α-cristobalite SiO2(101) with 4.9 single silanols per nm², band of the Si-O stretch of OH bonded to Si (mixed with the motion of the slab's own bonds; 2 modes per cell) at the reacting site after the step O-H* + BCl3 → O-BCl2* + HCl, 1.6 nm² cell by rev-vdW-DF2 (remark: not checked against measurements; the product may have lower forms) => IR intensity per cell with the field normal to the surface 21 km/mol